We ran PET-OMAD-S (machine-learned potential) on a Se$_\text{S}$ center (next to 1 Cd and 3 Hg) in ordered Mg$_{0.2}$Cd$_{0.2}$Hg$_{0.6}$S (space group R3m) (1 in 20) and found that its substitution energy is 0.1 eV.

Experimentally, undoped PbO2 (β, P42/mnm) has an optical gap of 1.7 eV. We ran HSE06 on a Si$_\text{Pb}$ center in alpha-lead dioxide (1 in 8) and found that its computed widest gap in the density of states around E$_{F}$ is 0.227 eV and its computed highest occupied to lowest unoccupied eigenvalue gap is 0.227 eV.

When SnZrS$_{2}$Se$_{2}$ (space group C2/m) is calculated with LDA, the density of states within about 0.2 eV of the Fermi energy is 0.256 states/eV per atom.

We ran PET-MAD-S 1.6 (machine-learned potential) on Ru$_{4}$Ba$_{4}$As$_{3}$PF$_{4}$ (space group I4mm) and found that its enthalpy of formation is -2.1 eV per atom.

We ran GGA-PBEsol on a (100) film of Y4ScSb5 (about 14 Å thick ({310} on the underlying cubic axes), with La for the outermost Y) and found that its work function is 3.7 eV.

When ZrY$_{2}$CaP$_{4}$ (space group P2/m) is calculated with vdW-DF3-opt2, the density of states within about 0.4 eV of the Fermi energy is 0.174 states/eV per atom.

When ordered Mg$_{0.6}$Cd$_{0.2}$Zn$_{0.2}$S$_{0.6}$Se$_{0.4}$ (space group Cm) is calculated with sX-LDA (remark: doubtful: it includes the strain energy of another functional's geometry), the excess enthalpy over a mechanical mixture of Cm Cd$_{4}$ZnS$_{3}$Se$_{2}$ and Cm Mg$_{4}$ZnS$_{3}$Se$_{2}$ is 3.098 meV/atom.

When a Sn$_\text{Se}$ center (site 1 of 2) in ε-indium monoselenide (1 in 16) is calculated with r²SCAN+rVV10 (remark: doubtful: the moment doesn't fit the electron count, so bands are partly filled on this k-mesh), the computed highest occupied to lowest unoccupied eigenvalue gap is 0.000 eV.

We ran r²SCAN on the (010) facet of β-silver gallium oxide (7.1 Å film) and found that its ionization potential is 6.3 eV.

We ran r²SCAN on the (110) surface of ZrNbO4 (space group I41md) (4.8 Å film) and found that its ⟨d$_{NN}$⟩ is 1.913 Å, its slab thickness between the outermost nuclei is 4.575 Å and its closest atom–atom distance is 1.876 Å.

We ran r²SCAN on a neutral Zn$_\text{Na}$ center (site 1 of 2) in ZnNa$_{2}$GeO$_{4}$ (space group Pc) (32-atom cell) and found that its average outward movement of the atoms coordinating the defect site is -0.222 Å and its largest displacement of a host atom is 0.269 Å.

When the (10-10) facet of PdCo$_{2}$ (space group P-62m) (11.7 Å film) is calculated with HSEsol (remark: doubtful: it includes the strain energy of another functional's geometry), the surface energy γ is 1.5 J/m².

We ran r²SCAN-L on TiHf$_{6}$C$_{7}$ (space group R-3m) and found that its density of states within about 0.4 eV of the Fermi energy is 0.138 states/eV per atom.

We ran LDA+U on Fe substituting for Se (site 1 of 2) in β-SeO2 (space group Pmc21) (25% Fe) (remark: doubtful) and found that its computed widest gap in the density of states around E$_{F}$ is 0.673 eV.

We ran GGA-PBEsol on Ta substituting for Mo in TiV2MoN4 (space group P3m1) (1 in 4) and found that its substitution energy is -1.3 eV.

When a Cu$_\text{Al}$ center in CsCl-type iron monoaluminide (1 in 16) is calculated with EV93, the density of states within about 0.4 eV of the Fermi energy is 1.107 states/eV per atom, the spin polarization around the Fermi energy is -44.94 % and the highest spin magnetic moment among all atomic sites is 1.435 μ_B.

We ran PET-OMAD-S (machine-learned potential) on a Si$_\text{Ga}$ center (site 1 of 3) in Ga$_{4}$Pd$_{3}$PtSr$_{2}$ (space group P-4m2) (1 in 16) and found that its substitution energy is 0.0 eV.

We ran LDA on a Pb$_\text{Bi}$ center in Bi$_{2}$MgO$_{6}$ (space group P4$_{2}$/mnm) (6.25% Pb) (remark: doubtful) and found that its net spin magnetic moment per cell is 0.098 μ_B and its highest spin magnetic moment among all atomic sites is 0.008 μ_B.

When a Sn$_\text{Pt}$ center in cooperite (platinum(II) sulfide) (1 in 16) is calculated with r²SCAN+rVV10, the substitution energy is 0.8 eV.

When NiMnS$_{4}$ (space group C2/m) is calculated with vdW-DF-cx, the density of states within about 0.4 eV of the Fermi energy is 0.457 states/eV per atom, the spin polarization around the Fermi energy is -23.03 % and the highest spin magnetic moment among all atomic sites is 2.450 μ_B.

We ran r²SCAN+D3(BJ)-ATM on a neutral V$_\text{C}$ center in CuRbC$_{2}$ (space group P4$_{2}$/mmc) (32-atom cell, from the pure elements) and found that its formation enthalpy is 3.8 eV.

When Sn$_{3}$S$_{2}$Se$_{4}$ (space group C2/m) is calculated with SevenNet-0+D3(BJ) (machine-learned potential) (remark: without LO-TO splitting), the top zone-centre optical mode is 259 cm^-1.

When the (100) facet of IrMnCaGe$_{2}$ (space group I-4m2) (8.0 Å film) is calculated with r²SCAN+rVV10, the density of states within about 0.2 eV of the Fermi energy is 0.460 states/eV per atom, the spin polarization around the Fermi energy is 12.95 % and the highest spin magnetic moment among all atomic sites is 3.721 μ_B.

When the (100) surface of LaAuZn2In (space group I-4m2) (6.5 Å film) is calculated with r²SCAN+D4+SOC (remark: doubtful), the density of states within about 0.2 eV of the Fermi energy is 0.708 states/eV per atom.

When the (100) facet of Ag$_{3}$AsSe$_{4}$ (space group Pmn2$_{1}$) (8.0 Å film) is calculated with r²SCAN, the computed direct band gap is 1.583 eV.

When the (111) facet of L12 Pd$_{3}$V (11.1 Å film) is calculated with GGA-PBEsol, the net magnetic moment μ is 0.2 Bohr magnetons per atom.

When AlV$_{2}$N (space group R-3m) is calculated with r²SCAN-L (remark: doubtful: it includes the strain energy of another functional's geometry), the enthalpy of formation is -0.8 eV per atom.

We ran PET-OMat-S (machine-learned potential) on an In$_\text{Sn}$ center in Sn$_{3}$Cu$_{10}$ (space group P6$_{3}$/m) (1 in 6) and found that its substitution energy is 0.0 eV.

We ran r²SCAN on InPtTa (space group F-43m) and found that its polycrystalline longitudinal sound velocity is 4.486 km s⁻¹, its isotropic aggregate V$_{S}$ is 2.320 km s⁻¹ and its Debye characteristic temperature from elastic data is 284.5 K.

When the (001) surface of Ta2Mn (space group I4/mmm) (4.8 Å film) is calculated with r²SCAN, the ⟨d$_{NN}$⟩ is 2.577 Å, the slab thickness between the outermost nuclei is 2.732 Å and the closest atom–atom distance is 2.577 Å.

In the lab, bulk TiO2 (rutile, P42/mnm) shows a band gap of 3.0 eV. We ran LDA on the (001) facet of rutile titanium dioxide (space group P4$_{2}$/mnm) (4.4 Å film) and found that its computed VBM–CBM gap is 1.3 eV.

When Ga$_{3}$Hg$_{2}$Ba (space group P6/mmm) is calculated with GGA-PBEsol, the lattice parameter a is 5.953 Å, the c lattice constant is 4.576 Å, the volumetric mass density is 8.840 g/cm³, the ⟨d$_{NN}$⟩ is 2.957 Å and the avg. distance from Hg to its 6 NNs is 2.862 Å.